First-principles data

Within RPBE ΔSCF on r2SCAN+rVV10 geometries, a Br atom (bonded to Hf, and to Ru of the surface) of intact adsorbed HfBr4 on O-precovered Ru(0001) (0.25 ML, hcp sites, 2×2) (0.99 nm⁻² coverage) (remark: its lab check passed, but had no case like this; partly dissociated, with a bond stretched by over 18%; a bond of the surface opens) is found to have a core-level Br 3d5/2 binding energy (from the Fermi level, calibrated to one measured line) of 69.09 eV.